Simulation summary

Crystal	Symmetry	Theory	Remark	Alloy formation enthalpy from the I4/mcm parent compounds CdCuF$_4$ and ZnCuF$_4$ [meV/atom]
ZnCdCu2F8	I422	SevenNet-0 (machine-learned potential)	doubtful: the cell and its end members may not have kept one structure	4.698